Computed values

| crystal | symmetry | theory | remark | result |
|---|---|---|---|---|
| Ba4SrCaO6 | C2/m | MACE-MPA-0 (machine-learned potential) | - | arithmetic mean of the Voigt and Reuss shear moduli 40.07 GPa; E_Hill 101.0 GPa; highest Γ-point phonon frequency of the simulation cell 379.5 cm-1; mixing enthalpy with respect to C2/m Sr5CaO6 and C2/m Ba5CaO6 13.28 meV atom⁻¹; ν (Hill average) 0.261; longitudinal wave velocity of the polycrystalline aggregate 4.787 km s⁻¹ |
| Rb2CoO3 (rubidium cobalt oxide) | Cmce | r2SCAN | not the ground state; doubtful | atomic volume 19 Å³ per atom |